B hopping along Si²⁺-O-Si³⁺ at a Si(110)/SiO2 interface, model E (across 18: Si-O-Si 137°) with charge +1 was studied in HSE06 hybrid DFT, where its migration energy equals 1.02 eV.
F hopping along Si³⁺-O-Si³⁺ at a Si(110)/SiO2 interface, model C (across 7: Si-O-Si 134°) with charge -1 was studied in PET-MAD (a learned potential), where its migration energy equals 0.55 eV.
O hopping along O-Si⁴⁺-O at a Si(110)/SiO2 interface, model A (around 23: Si-O-Si 142° and 121°) was studied in HSE06 hybrid DFT, where its migration energy equals 1.43 eV.
S hopping along Si³⁺-O-Si⁴⁺ at a Si(110)/SiO2 interface, model C (across 12: Si-O-Si 136°) at -0.1% strain was studied in HSE06 (VASP, on relaxed structures, cutoff ev: 600, fock grid: Normal, mesh: 3), where its migration energy equals 0.89 eV.
Si diffusion at the SiO2/Si(111) interface via the O–Si⁴⁺–O path (model A, hop around site 16, ∠Si–O–Si = 139° and 152°) was studied in HSE06 (VASP, on relaxed structures, arrangements: 3, test path: True), where its migration energy equals 2.35 eV.
Within r²SCAN (CP2K, on a learned potential's structure), Li diffusion via the O-Si⁴⁺-O path at the SiO2/Si(001) interface (model A, +1.0% strain, q = +1, around 30, ∠Si-O-Si = 161° and 154°) is found to have a migration energy of 0.89 eV.